compound, symmetry, system, method, remark, result, experiment
Sn₂ZrS₆, -, "two-dimensional structure, fixed Sn₂GeS₆ cell", PBE, -, mean nearest-neighbour distance 2.572 Å; thickness between the outermost atoms 3.020 Å; average distance from the Zr site to its 6 nearest neighbors 2.584 Å, -
FeCo3PdNi3, P-4m2, "+2.4% uniaxial strain along [001], other dimensions held", PW91, -, density of electronic states g(E) within roughly 0.2 eV on either side of the Fermi level 1.139 states/eV per atom; spin polarization ratio near the Fermi energy -71.33 %; maximum site-projected spin moment 2.652 Bohr magnetons, -
GaSe, "C2/m, monoclinic", -, r2SCAN+D3(BJ), -, orientationally averaged effective hole mass (harmonic average) 0.321 m_0, "GaSe (phase not stated): hole mass 0.5 m_e (density-of-states, approximate value, p-type, Hall constant)"
AuAg, "Pm-3m, cubic", -, LDA, doubtful, mean Fermi speed 11.80 10⁵ m/s, -